{"compound": "entrance-channel complex of the gas-phase RhCl3 + SiHCl3 → Rh(SiCl3)Cl2 + HCl silylation", "system": "singlet state", "method": "ωB97X-D3(BJ)", "Rh-Cl distance (bond that the reaction breaks) [Å]": 2.22, "Rh-Cl Mayer bond order (bond that the reaction breaks)": 1.00, "H-Si distance (bond that the reaction breaks) [Å]": 1.88, "H-Si Mayer bond order (bond that the reaction breaks)": 0.28, "Rh-Si distance (bond that the reaction forms) [Å]": 2.27, "Rh-Si Mayer bond order (bond that the reaction forms)": 0.83}
{"compound": "sinoite (disilicon dinitride oxide)", "system": "interstitial platinum (Pt(i)) diffusion, path: the lowest for long-range travel along one line, charge 0", "method": "DFT-HSE06", "remark": "not checked against measurements", "migration barrier [eV]": 0.70}
{"compound": "protolytic elimination of CH4 from BH(CH3)2 + H2 to form BH2CH3 in the gas phase", "method": "transition-state theory with Eckart tunneling on PBE0-D3(BJ)//ωB97X-D3(BJ)", "remark": "the same calculation in ωB97M-V missed its lab check on rates", "log10 of the rate constant in cm³ molecule⁻¹ s⁻¹ (100 °C, high-pressure limit)": -23.7, "log10 of the rate constant in cm³ molecule⁻¹ s⁻¹ (200 °C, high-pressure limit)": -21.4, "log10 of the rate constant in cm³ molecule⁻¹ s⁻¹ (300 °C, high-pressure limit)": -19.8, "log10 of the rate constant in cm³ molecule⁻¹ s⁻¹ (400 °C, high-pressure limit)": -18.7}
{"compound": "zircon (ZrSiO4)", "system": "magnesium in an interstitial position", "method": "DFT-HSE06", "distance from the Mg atom to its nearest neighbour, O (charge +2) [Å]": 1.90, "distance from the Mg atom to its nearest neighbour, O (charge +1) [Å]": 1.92, "distance from the Mg atom to its nearest neighbour, O (charge 0) [Å]": 1.86}
{"compound": "one Br atom on free-standing graphene with a four-atom hole (one C and its three neighbours) whose 6 rim atoms each carry one H", "system": "at the saddle point for passage through the sheet", "method": "HSE06-D3(BJ) on r2SCAN+rVV10 geometries", "net spin moment [μB]": 1}
{"compound": "excess P atom in non-crystalline Ti38B25N37", "system": "largest interstitial voids as initial sites, relaxed, arithmetic mean over sites", "method": "DFT-r2SCAN", "remark": "not checked against measurements; a learned potential made the glass", "solution energy (against bulk P) [eV]": 0.64}
{"compound": "monoclinic zirconium(IV) oxide", "system": "iridium atom occupying a zirconium lattice site, net magnetization 3 μB (q = +2), 2 μB (q = +1)", "method": "HISS", "remark": "the spin is unsure; such values missed their lab check", "emission width at 0 K (electron capture at charge +2) [eV]": 0.56}
{"compound": "excess Ni atom in non-crystalline Nb2O5", "system": "charge state 0, averaged over cells", "method": "DFT-r2SCAN", "remark": "a learned potential made the glass; charge or spin leaves the guest in some cells; an electronic state is unsure", "Bader charge of Ni (at the transition state of migration) [e]": 0.77, "net spin moment (at the transition state of migration) [μB]": 0.0, "distance from Ni to its nearest atom (at the transition state of migration) [Å]": 1.92, "strain energy of the glass (at the transition state of migration) [eV]": 0.97}
{"compound": "isolated Ru adatom on strained Cu(111) (in-plane εxx = εyy = −1.5%)", "method": "DFT-PBEsol", "remark": "not checked against measurements", "hopping diffusion barrier in the easiest direction [eV]": 0.025}
{"compound": "atomic I adsorbed on Si-terminated NbSi2(10-12) precovered with 5.2 I per nm²", "system": "1.53 nm² cell", "method": "optB88-vdW//rev-vdW-DF2", "remark": "the same calculation in rev-vdW-DF2 missed its lab check on clean surfaces", "adsorption energy (negative if bound) [eV]": -2.58, "change in adsorption energy from the clean surface (positive if weaker) [eV]": 0.19}
{"compound": "GaSb (F-43m) with 6.25% of the Ga atoms replaced by Ge (1.1×10²¹ cm⁻³)", "system": "periodic doping, neutral charge state, lattice vectors held at pristine r2SCAN+rVV10 values, SOC off", "method": "DFT-r2SCAN", "remark": "not checked against measurements", "dopant scattering potential for electrons (rms matrix element times cell volume, between states 1.03 Å⁻¹ apart and 0.17 eV from the band edge) [eV Å³]": 96}
{"compound": "Ge(111) with a monolayer of H (one on each outermost Ge atom)", "system": "etch step (*Ge)Ge(OH)3 + H2O(g) → *GeH + Ge(OH)4(g) (H2O breaking the last Ge-Ge back bond; once the site has reacted with 2 H2O), cell area 1.25 nm²", "method": "HSE06-D3(BJ)//r2SCAN+rVV10", "remark": "not checked against measurements; may include the relief of strain in an etched pit", "reaction energy (from the separated reactants to the separated products) [eV]": 0.09, "reaction energy (from the separated reactants to the adsorbed products, before desorption) [eV]": -0.38, "desorption energy of the gaseous product [eV]": 0.46}
{"compound": "reaction Ru(CH2CHCHCH2)(PhEt)* → Ru(CH2CHCHCH)(PhEt)* + H* on Ru(0001) precovered with 5.0 O per nm²", "system": "1.59 nm² cell, PhEt: ethylbenzene", "method": "harmonic transition-state theory on optB88-vdW//rev-vdW-DF2", "remark": "the same calculation in rev-vdW-DF2 missed its lab check on clean surfaces' barriers; may be too fast, as any rise to the separated fragments isn't counted", "log10 of the reaction probability per collision from the gas (300 °C, if the layer doesn't block it)": 0.0}
{"compound": "titanium monosilicide (TiSi)", "space_group": "Pnma", "system": "bound Ar–vacancy pair, with the vacancy on the Si site,, Ar coordinated by 5 Ti and 2 Si, vacancy formation energy included, Ar referenced to Ar gas and removed Si to elemental Si", "method": "PBEsol on rescaled r2SCAN geometries", "remark": "not checked against measurements", "solution energy (without zero-point energy) [eV]": 7.03, "solution energy (with zero-point energy from r2SCAN) [eV]": 7.07}
{"compound": "(0001)-oriented α-Al2O3 with its surface hydroxylated to 15.3 bridging OH per nm²", "system": "C atom (in a molecule with no bond to the surface; bonded to 2 H, O and C; one of 4 alike) of intact adsorbed Si(OEt)4, surface coverage 0.73 nm⁻²", "method": "r2SCAN ΔSCF on r2SCAN+rVV10 geometries", "remark": "its lab check passed, but had no case like this", "core-level C 1s binding energy (from the vacuum level of the adsorbate-free surface, calibrated to one measured line) [eV]": 291.15}
{"compound": "second transition state in the aqueous cleavage of the Si-O bond of Si(CF3)(OH)2-OSiH3 (a cluster model of a low-k film or a silane's monolayer) by F⁻", "system": "3 further explicit waters, etchant at 1 mol/L, associative path; at this point: Si-O breaks", "method": "B3LYP-D4/C-PCM", "Si-O distance (bond to the leaving group) [Å]": 2.708, "magnitude of the imaginary frequency [cm-1]": 84}
{"compound": "MoS2", "system": "recoiling Mo atom, 2H polytype, bonded to 6 S, 150-atom cell at 0 K, at r2SCAN+rVV10's lattice, kicked along [-1 0.73 0.27 -0.02], 55° from pointing at a bonded neighbour, on a line that passes 0.8 Å from the Mo atom 3.1 Å ahead, one trajectory after a recoil of 42.8 eV", "method": "r2SCAN molecular dynamics", "potential energy over the perfect crystal's (at 69.3 fs) [eV]": 29.50, "potential energy over the perfect crystal's (at 102.54 fs) [eV]": 32.03, "potential energy over the perfect crystal's (at 150.75 fs) [eV]": 27.58, "potential energy over the perfect crystal's (at 226.68 fs) [eV]": 27.30, "potential energy over the perfect crystal's (at 341.88 fs) [eV]": 27.05, "potential energy over the perfect crystal's (at 509.46 fs) [eV]": 24.58}
{"compound": "rhombohedral yttrium oxide fluoride", "system": "cadmium atom occupying an yttrium lattice site", "method": "DD-RSH-CAM", "remark": "a charge may not be stable; an unsure finite-size correction; the carriers may be the host's own; the host's gap may be too wide; this method missed its lab check", "transition level above valence band (-4/-5) [eV]": 8.27, "transition level below conduction band (-4/-5) [eV]": 0.25}
{"compound": "SiH2Cl2/IrSi(011) (b < a < c setting, Si-terminated) with 8.9 Cl/nm² preadsorbed", "system": "supercell area of 1.57 nm²", "method": "rev-vdW-DF2", "net Bader charge on the adsorbate [e]": 0.01, "work function change on adsorption [eV]": 0.17, "highest harmonic wavenumber of the adsorbate [cm-1]": 2226}
{"compound": "Y2O3", "space_group": "Ia-3", "system": "bixbyite-type structure, in tension along [110], other stresses relaxed", "method": "DFT-r2SCAN", "lowest phonon frequency (of the zone-centre optical modes, negative if imaginary, at 15% tensile strain) [THz]": 1.78}
{"compound": "OH adsorbed on Ni-terminated δ-Ni2Si(100) (axes b < a < c) precovered with 15.3 Si per nm²", "system": "1.05 nm² cell", "method": "optB88-vdW//rev-vdW-DF2", "remark": "the same calculation in rev-vdW-DF2 missed its lab check on clean surfaces", "formation energy (against H2O(g) and H2(g)) [eV]": -1.19, "change in adsorption energy from the clean surface (positive if weaker) [eV]": -0.49}
{"compound": "niobium diboride (NbB2)", "space_group": "P6/mmm", "system": "interstitial gold (Au(i)) diffusion", "method": "optB86b-vdW on r2SCAN geometries", "remark": "not checked against measurements", "energy of the true interstitial above the lowest form, where it takes a host atom's site [eV]": 4.42}
{"compound": "bare θ-TaN(0001), ending in Ta", "system": "surface Ta atom (bonded to 3 N, and to 2 O of the adsorbate; level with the adsorbate-free surface's top heavy atom) beside reacted hexafluoroacetylacetone (enol) (split into C5HF6O2 (on Ta) and H (on Ta)), coverage 1.12 per nm²", "method": "r2SCAN ΔSCF on r2SCAN+rVV10 geometries", "remark": "its lab check passed, but had no case like this; the surface is metastable, as it has a lower form; its calibration, in a metal, may not carry over; other products may be lower", "core-level Ta 4f7/2 binding energy (from the Fermi level, calibrated to one measured line) [eV]": 23.33}
{"compound": "Si", "space_group": "Fd-3m", "system": "Ru on Si's site at the 30° Shockley partial, Burgers vector 1/6⟨112⟩, line along ⟨110⟩, glide plane (111), core structure: glide set, with its core atoms paired along the line, one defect per 15.4 Å of line", "method": "HSE06 on r2SCAN geometries", "remark": "the same calculation in r2SCAN missed its lab check", "binding energy to the dislocation (positive if they attract, Fermi level 0.16 eV above the valence band) [eV]": 0.19, "binding energy to the dislocation (positive if they attract, Fermi level 1.11 eV above the valence band) [eV]": 0.55}